Calculated properties

amorphous HfO2 surface with an OH density of 6.7 nm⁻², reaction [C4H9S]* + Hf(MeCp)2Me2 → Me* + [C4H9S]Hf(MeCp)2Me (Hf(MeCp)2Me2 = dimethylbis(methylcyclopentadienyl)hafnium) at a full inhibitor layer of butanethiol (bound by BuSH + OH* → C4H9S* + H2O; 3.3 per nm²), A = 1.19 nm² per cell
functional: rev-vdW-DF2//r2SCAN+rVV10
remark: not checked against measurements; an unconfirmed saddle; one patch of a glass that a learned potential made
transition-state energy (relative to the separated reactants): 0.77 eV
activation barrier (from the adsorbed state): 1.50 eV